r2SCAN meta-GGA gives the tetragonal aluminum bismuth antimonide Al4BiSb3(102) surface [I-42m] an ionisation energy of 4.9 eV. r2SCAN meta-GGA predicts that the cubic C6 Hf1 N6 Ru1(100) surface [Fm-3m] has an ionisation energy of 8.6 eV. r2SCAN+U predicts that the monoclinic copper titanium oxide Cu3TiO4(11-1) surface [P2/m] has an ionisation energy of 5.5 eV. r2SCAN+rVV10 gives the monoclinic Na1 Sb1 Se2(110) surface [C2/c] an ionisation energy of 4.3 eV. r2SCAN meta-GGA predicts that the orthorhombic Ru1 Se1 Te1(001) surface [Pbca] has an ionisation energy of 5.0 eV. r2SCAN meta-GGA predicts that the (10-13) surface of Li4Ba3SrP4 [P-3m1] has an ionisation energy of 2.9 eV. r2SCAN meta-GGA gives the (100) surface of BaSr3Ge2 [P21/m] an ionisation energy of 1.9 eV. r2SCAN+rVV10 predicts that the tetragonal cesium yttrium telluride CsYTe4(001) surface [I4/mcm] has an ionisation energy of 1.1 eV. r2SCAN meta-GGA predicts that the (001) surface of TlGaF4 [I4/mcm] has an ionisation energy of 6.6 eV. r2SCAN+rVV10 gives the monoclinic actinium magnesium hafnium telluride Ac2MgHfTe6(10-1) surface [P21/c] an ionisation energy of 4.8 eV. r2SCAN meta-GGA predicts that the (001) surface of Mg3B2N4 [C222] has an ionisation energy of 3.3 eV. r2SCAN meta-GGA gives the monoclinic vanadium sulfide V5S8(11-1) surface [C2/m] an ionisation energy of 5.5 eV. r2SCAN meta-GGA gives the rhombohedral Si2C3H6(10-14) surface [R-3c] an ionisation energy of 5.4 eV. r2SCAN+rVV10 predicts that the monoclinic cesium gold hydride Cs2AuH2(010) surface [P21/m] has an ionisation energy of 3.5 eV. r2SCAN meta-GGA gives the monoclinic erbium yttrium copper oxide ErY2CuO6(111) surface [C2/m] (remark: 4f levels left out) an ionisation energy of 5.8 eV. r2SCAN meta-GGA predicts that the rhombohedral zinc zirconium oxide ZnZrO3(0001) surface [R-3] has an ionisation energy of 6.7 eV.